First-principles data

GGA-PBEsol gives a neutral Sb-on-In antisite (site 3 of 5) in In5Ga2As2Sb5 (R3m) (42-atom cell, from the pure elements) (remark: doubtful: it relaxed to a cell whose proportions differ from the given one's by over 8%) a formation enthalpy of 1.37 eV.

vdW-DF3-opt1 gives neutral antisite Si on the Sn sublattice (Si_Sn) (next to 1 Ge, 2 Si and 1 Sn) in Si4GeSn3 (#25) (32-atom cell, from the pure elements) (remark: doubtful: it includes the strain energy of another functional's geometry) a formation enthalpy of -0.11 eV.

PET-MAD-S 1.6 (machine-learned potential) gives a neutral Si vacancy defect (Va_Si) (next to 4 Si, 2 Ta, 1 Ti and 1 V) in TiTa2VSi8 (#5) (36-atom cell, from the pure elements) a formation enthalpy of 0.59 eV.

HSE predicts that a neutral Ir vacancy defect (Vac_Ir) in RuIr3Co3 (#176) (28-atom cell, from the pure elements) (remark: doubtful: it includes the strain energy of another functional's geometry) has a formation enthalpy of 1.13 eV.

OFR2 gives neutral antisite Al on the Ti sublattice (Al_Ti) in Mg2Ti3AlS8 (#166) (28-atom cell, from the pure elements) (remark: doubtful: it includes the strain energy of another functional's geometry) a formation enthalpy of 0.79 eV.

HSE gives neutral interstitial La (La_i) in Ba3LaAg4 (#123) (32-atom cell, from the pure elements) (remark: doubtful: it includes the strain energy of another functional's geometry) a formation enthalpy of 2.26 eV.

MACE-MPA-0+D3(BJ) (machine-learned potential) gives a neutral Ta vacancy defect (Vac_Ta) in TaOCl2Br (#12) (30-atom cell, from the pure elements) a formation enthalpy of 8.41 eV.

GGA-PBEsol gives a neutral F vacancy (site 1 of 6) in a sheet of CaSb2F12 (30-atom cell, from the pure elements) a formation enthalpy of 3.63 eV.

vdW-DF-C09 predicts that neutral antisite Cu on the Zn sublattice (Cu_Zn) in Cu3Zn (#12) (32-atom cell, Zn-rich) (remark: doubtful: it includes the strain energy of another functional's geometry) has a formation enthalpy of 0.44 eV.

DFT-LDA gives a neutral Sc vacancy defect (Vac_Sc) (site 1 of 2) in Sc4InAlN6 (#10) (24-atom cell, from the pure elements) (remark: doubtful: it includes the strain energy of another functional's geometry) a formation enthalpy of 9.38 eV.

HSE gives a neutral Ga vacancy defect (Vac_Ga) in Y2ScGaN (#123) (30-atom cell, from the pure elements) (remark: doubtful: it includes the strain energy of another functional's geometry) a formation enthalpy of 3.63 eV.

GGA-PBEsol predicts that a neutral Ni vacancy defect (Vac_Ni) in Ni4AuGa3 (#123) (32-atom cell, from the pure elements) has a formation enthalpy of 0.49 eV.